Compound & Symmetry & System & Theory & Remark & Result \\
\hline
barium copper tin selenide (BaCu$_2$SnSe$_4$) & No. 40 & (010)-oriented surface, outermost layer Se, subsurface Sn, from the bulk band edges & HSE & - & ionization energy 5.83 eV \\
terbium orthothiophosphate (TbPS$_4$) & No. 142 & (112)-oriented surface, outermost layer S, subsurface half a layer of S and S & r²SCAN & - & mean surface energy 0.28 J/m²; filled surface states above valence top 0.14 eV; mean tensile surface stress averaged over directions 0.1 N/m \\
CuAsO$_4$ & No. 12 & substitutional Si impurity at the As site (Si$_\text{As}$), chemical potentials set by the host's decomposition products & r2SCAN+rVV10 with HSE06 band edges & further charges may be stable & formation energy with Fermi level at valence band top (charge -1) 3.12 eV \\
CoCr$_2$Se$_4$ & No. 12 & (100)-oriented surface, outermost layer half a layer of Co, subsurface Se & r²SCAN & - & surface energy 0.53 J/m2 \\